First-principles data

Calculations on a Si vacancy with added H near the interface of nitrided SiO2 on 4H-SiC(11-20) (distance 2.2 Å from interface 1 into 4H-SiC) with HSE06 (remark: one site in one model; a broken-symmetry spin state; this method missed its lab check) yield a Fermi level above the 4H-SiC VBM at which charge states 0 and -1 have equal formation energy of 1.41 eV.
Calculations on the reaction TiBr* → Ti* + Br* on Si/Ti-terminated C54-TiSi2(131) (axes a < b < c) with rev-vdW-DF2 yield a d(Ti–Br) at the transition state for the bond being cleaved of 3.44 angstrom, an absolute value of the transition-state imaginary frequency, frozen slab of 37 cm^-1, a net adsorbate charge at the transition state from Bader analysis of 0.34 e and a zero-point vibrational energy correction to the forward reaction barrier of -0.01 eV.
With rev-vdW-DF2, we obtain for the band of the rock of SiH2 bonded to C and Ge (mixed with the rock of CH3 bonded to Si; one mode per cell) at the reacting site after the step SiH3CH3(g) → SiH2CH3* + H* (at the two atoms of one dimer (bare Ge and bare Ge)) on Si(001)-(2×1) surface terminated with hydrogen except at the reaction site (cell area 2.4 nm²) (remark: not checked against measurements; the product may have lower forms) an out-of-plane IR intensity per cell of 1.6 km/mol.
With rev-vdW-DF2//r²SCAN+rVV10, we obtain for CF2 on m-ZrO2(-111) bearing 2.3 singly coordinated OH, 2.3 bridging OH and 2.3 molecular H2O per nm² (molecular adsorption, coverage 0.75 nm⁻²) (remark: not checked against measurements; at best metastable, as a reacted form is lower in r2SCAN+rVV10; a bond of the surface opens) an adsorption energy, defined as E(adsorbate/surface) − E(surface) − E(free adsorbate) of -1.62 eV.
Calculations on interstitial H in amorphous In-Ti-O with an In/Ti atomic ratio of 5/1 with DD-PBE0 (remark: a learned potential made the glass; not checked against measurements; single trapped electrons weren't searched, and may be lower in hybrids) yield a standard deviation across defect sites of the +1/-1 thermodynamic transition level (non-hydride configurations excluded at charge -1) of 0.16 eV.
With rev-vdW-DF2, we obtain for one hydrogen atom incorporated substitutionally on the silicon sublattice of tetragonal MoSi2 at 2.3 Å below the Mo/Si-terminated (110) surface (H in a side position in the vacancy, including vacancy formation) (remark: this method missed its lab check on pure metals) a substitutional formation energy of H on the Si site relative to ½ H2(g) and bulk Si of 2.61 eV and an E_segr from a like site at 4.5 Å depth to this site (negative if exothermic) of 0.34 eV.
With r²SCAN+rVV10, we obtain for CH4 adsorbed on GaN(10-10), with one OH on each top Ga and one H on each top N (coverage 1.01 per nm², intact) a sum of the net atomic Bader charges over the adsorbate of 0.00 e and an adsorbate-induced shift of the vacuum level of -0.05 eV.
Calculations on the reaction H2O2* → 2 OH* on Mo(110) precovered with 12.5 CO per nm² (1.12 nm² cell) with r²SCAN+rVV10//rev-vdW-DF2 (remark: not checked against measurements) yield a ΔE of reaction with adsorbates at infinite separation of -5.40 eV.